DFT results

Ba3Fe3Si2TaO14 [P321], spins parallel by r2SCAN meta-GGA → net spin moment 0.65 Bohr magnetons per atom
KSrSiO3F [No. 187] by SevenNet-0 (machine-learned potential) → formation energy -2.68 eV/atom
Cu3VSe2Te2 [I-4m2] by PBEsol0 → calculated energy band gap 1.98 eV
Ti5Mo3 [No. 123], uniaxial strain ε = -0.75% along [001] by r2SCAN meta-GGA → D(E) averaged from about 0.2 eV below to about 0.2 eV above E_F 1.499 states/eV per atom, energy difference ΔE with respect to the unstrained lattice 0.197 meV atom⁻¹, uniaxial stress σ (positive in tension) -0.731 GPa